1. RbBiMgTe$_{3}$ [P2$_{1}$/m]: r2SCAN+rVV10 energy above the convex hull 7 meV per atom, atomization energy per atom 2.94 eV per atom, theoretical density 5.12 g cm⁻³, ΔE$_{f}$ with SOC -0.778 eV per atom